Calculated properties

- O-atom transfer Pt(CH₃)₂(CO)(g) + N₂O(g) → PtO(CH₃)₂(CO)(g) + N₂(g): CCSD(T)//ωB97X-D3(BJ) (remark: the same calculation in ωB97M-V missed its lab check on transition metals' reaction enthalpies) enthalpy change of the reaction at 298 K -97.9 kJ/mol
- the gas-phase abstraction Mo(PhMe)2 + H → Mo(cyclo[C(CH2)CHCHCHCHCH])(PhMe) + H2: ωB97M-V//ωB97X-D3(BJ) (remark: this method missed its lab check on transition metals' reaction enthalpies) enthalpy change of the reaction at 298 K -67.9 kJ/mol, ΔG_rxn (100 °C, 1 bar) -80.8 kJ/mol, ΔG_rxn (200 °C, 1 bar) -84.1 kJ/mol, ΔG_rxn (300 °C, 1 bar) -87.5 kJ/mol, ΔG_rxn (400 °C, 1 bar) -90.9 kJ/mol
- the gas-phase protolysis SiHCl2NH2 + NH3 → SiCl2(NH2)2 + H2: CCSD(T)//ωB97X-D3(BJ) enthalpy change of the reaction at 298 K -67.4 kJ/mol
- CuCl + CH₃CH₂OH → Cu(CH₃CH₂O) + HCl (gas-phase protonolysis): r2SCAN-D4//ωB97X-D3(BJ) (remark: the same calculation in ωB97M-V missed its lab check on transition metals' reaction enthalpies) enthalpy change of the reaction at 298 K 108.6 kJ/mol
- bimolecular oxidative-addition reaction between Ru(CH₂CHCHCH₂)(CO)₂(g) and H₂O(g) producing RuH(CH₂CHCHCH₂)(OH)(CO)₂(g): CCSD(T)//ωB97X-D3(BJ) (remark: the same calculation in ωB97M-V missed its lab check on transition metals' reaction enthalpies; a species has a lower, rearranged form) enthalpy change of the reaction at 298 K 11.9 kJ/mol
- gas-phase protolysis Pt(CH3)2(cod) + (CH3)2NNH2 → Pt(CH3N(CH3)NH)(CH3)(cod) + CH4, cod: 1,5-cyclooctadiene: ωB97M-V//ωB97X-D3(BJ) (remark: this method missed its lab check on transition metals' reaction enthalpies) enthalpy change of the reaction at 298 K -38.9 kJ/mol, ΔG_rxn (100 °C, 1 bar) -21.6 kJ/mol, ΔG_rxn (200 °C, 1 bar) -16.2 kJ/mol, ΔG_rxn (300 °C, 1 bar) -10.7 kJ/mol, ΔG_rxn (400 °C, 1 bar) -5.0 kJ/mol
- protonolysis reaction TiI₄ + CH₃C(O)OH → Ti(CH₃C(O)O)I3 + HI in the gas phase: CCSD(T)//ωB97X-D3(BJ) (remark: the same calculation in ωB97M-V missed its lab check on transition metals' reaction enthalpies) enthalpy change of the reaction at 298 K 3.0 kJ/mol
- MoI₄ + N₂H₄ → Mo(NH₂NH)I₃ + HI (gas-phase protonolysis): CCSD(T)//ωB97X-D3(BJ) (remark: the same calculation in ωB97M-V missed its lab check on transition metals' reaction enthalpies) enthalpy change of the reaction at 298 K 4.4 kJ/mol
- bimolecular oxidative-addition reaction between PtCl₂(CO)₂(g) and GeH₄(g) producing PtH(GeH₃)Cl₂(CO)₂(g): PW6B95-D3(BJ)//ωB97X-D3(BJ) (remark: the same calculation in ωB97M-V missed its lab check on transition metals' reaction enthalpies) enthalpy change of the reaction at 298 K 33.8 kJ/mol
- abstraction reaction SiH(CH₃)₃ + CH₃ → SiH(CH₂)(CH₃)₂ + CH₄ in the gas phase: PW6B95-D3(BJ)//ωB97X-D3(BJ) enthalpy change of the reaction at 298 K -17.7 kJ/mol
- abstraction reaction Sn(CH₃)₄ + CH₃ → Sn(CH₂)(CH₃)₃ + CH₄ in the gas phase: CCSD(T)//ωB97X-D3(BJ) enthalpy change of the reaction at 298 K -8.7 kJ/mol
- the gas-phase ligand exchange MoH2Cl3 + SiH4 → MoH3Cl2 + SiH3Cl: PW6B95-D3(BJ)//ωB97X-D3(BJ) (remark: not checked against measurements) enthalpy change of the reaction at 298 K 18.5 kJ/mol
- gas-phase protolysis Cu(P(CH3)3)Cp + CH3OH → Cu(P(CH3)3)(CH3O) + CpH: PBE0-D3(BJ)//ωB97X-D3(BJ) (remark: the same calculation in ωB97M-V missed its lab check on transition metals' reaction enthalpies) enthalpy change of the reaction at 298 K 80.8 kJ/mol
- homogeneous gas reaction in which MoO₂Br₂ and In(CH₃)₃ swap ligands to yield MoO₂(CH₃)Br and In(CH₃)₂Br: ωB97M-V//ωB97X-D3(BJ) (remark: not checked against measurements) enthalpy change of the reaction at 298 K -56.4 kJ/mol, ΔG_rxn (100 °C, 1 bar) -56.5 kJ/mol, ΔG_rxn (200 °C, 1 bar) -56.9 kJ/mol, ΔG_rxn (300 °C, 1 bar) -57.4 kJ/mol, ΔG_rxn (400 °C, 1 bar) -57.9 kJ/mol
- gas-phase protolysis ScCp2Cl + CH3CH2OH → Sc(CH3CH2O)Cp2 + HCl: ωB97M-V//ωB97X-D3(BJ) (remark: this method missed its lab check on transition metals' reaction enthalpies) enthalpy change of the reaction at 298 K 50.7 kJ/mol, ΔG_rxn (100 °C, 1 bar) 63.5 kJ/mol, ΔG_rxn (200 °C, 1 bar) 67.4 kJ/mol, ΔG_rxn (300 °C, 1 bar) 71.2 kJ/mol, ΔG_rxn (400 °C, 1 bar) 75.1 kJ/mol
- bimolecular oxidative-addition reaction between Co(CO)₃(g) and HBr(g) producing CoHBr(CO)₃(g): PBE0-D3(BJ)//ωB97X-D3(BJ) (remark: the same calculation in ωB97M-V missed its lab check on transition metals' reaction enthalpies; the path may end in a higher isomer of the product) enthalpy change of the reaction at 298 K -77.1 kJ/mol
- homogeneous gas reaction in which CuI and SiH(CH₃)₃ swap ligands to yield CuH and SiI(CH₃)₃: PBE0-D3(BJ)//ωB97X-D3(BJ) (remark: not checked against measurements) enthalpy change of the reaction at 298 K 60.7 kJ/mol
- SiH₃Br + H₂ → SiH₄ + HBr (gas-phase protonolysis): ωB97M-V//ωB97X-D3(BJ) enthalpy change of the reaction at 298 K 71.2 kJ/mol, ΔG_rxn (100 °C, 1 bar) 67.4 kJ/mol, ΔG_rxn (200 °C, 1 bar) 66.7 kJ/mol, ΔG_rxn (300 °C, 1 bar) 66.3 kJ/mol, ΔG_rxn (400 °C, 1 bar) 66.0 kJ/mol
- bimolecular oxidative-addition reaction between IrH(CO)₃(g) and CH₃OH(g) producing IrH₂(CH₃O)(CO)₃(g): CCSD(T)//ωB97X-D3(BJ) (remark: the same calculation in ωB97M-V missed its lab check on transition metals' reaction enthalpies) enthalpy change of the reaction at 298 K -2.0 kJ/mol
- bimolecular oxidative-addition reaction between NiCl₂(g) and SiHCl₃(g) producing NiH(SiCl₃)Cl₂(g): PW6B95-D3(BJ)//ωB97X-D3(BJ) (remark: the same calculation in ωB97M-V missed its lab check on transition metals' reaction enthalpies; a species has a lower, rearranged form; a species has a lower isomer; a species is a high-lying quintet, not what would really form) enthalpy change of the reaction at 298 K 321.8 kJ/mol
- gas-phase ligand exchange Sc(MeCp)3 + AlCl3 → Sc(MeCp)2Cl + Al(MeCp)Cl2: PW6B95-D3(BJ)//ωB97X-D3(BJ) (remark: not checked against measurements) enthalpy change of the reaction at 298 K -53.3 kJ/mol
- the gas-phase protolysis Pt(CH3)2(cod) + HBr → Pt(CH3)(cod)Br + CH4, cod: 1,5-cyclooctadiene: PW6B95-D3(BJ)//ωB97X-D3(BJ) (remark: the same calculation in ωB97M-V missed its lab check on transition metals' reaction enthalpies) enthalpy change of the reaction at 298 K -148.9 kJ/mol
- HfH₃Cl + H₂ → HfH₄ + HCl (gas-phase protonolysis): CCSD(T)//ωB97X-D3(BJ) (remark: the same calculation in ωB97M-V missed its lab check on transition metals' reaction enthalpies) enthalpy change of the reaction at 298 K 216.1 kJ/mol
- homogeneous gas reaction in which RhH(CO)₄ and Ga(CH₃)₃ swap ligands to yield Rh(CH₃)(CO)₄ and GaH(CH₃)₂: CCSD(T)//ωB97X-D3(BJ) (remark: not checked against measurements) enthalpy change of the reaction at 298 K 62.3 kJ/mol